Simulation summary

According to r2SCANh, magnesium sulfide (No. 216) has an E_form of -1.68 eV/atom. Measurements on MgS (Fm-3m) find a formation enthalpy of -84.39 kcal/mol (298 K).